DFT results

tetragonal MnRu5Ga4 (P4/mmm) by DFT-PBEsol -> polycrystalline transverse sound velocity 3.244 km/s, elastic-constant Debye temperature T_D 456.0 K